{"formula": "C15b Ni4YMg", "xc": "HSEsol", "density of states within about 0.2 eV of the Fermi level [states/eV per atom]": 0.439}
{"formula": "LuC8", "sg": "P6/mmm", "case": "on the lattice of LaC8", "xc": "N12-SX", "density of states within about 0.2 eV of the Fermi level [states/eV per atom]": 0.208}
{"formula": "Ti3S2Se4", "sg": "P3m1", "case": "-1% biaxial strain in the (0001) plane", "xc": "rVV10", "density of states within about 0.2 eV of the Fermi level [states/eV per atom]": 0.301, "energy relative to the unstrained cell [meV/atom]": 1.778, "mean in-plane stress, positive in tension [GPa]": -1.363}
{"formula": "Zn3HfCd2", "sg": "P4/mmm", "case": "on the lattice of Mg2HfZn3", "xc": "r²SCAN+SOC", "density of states within about 0.2 eV of the Fermi level [states/eV per atom]": 0.280}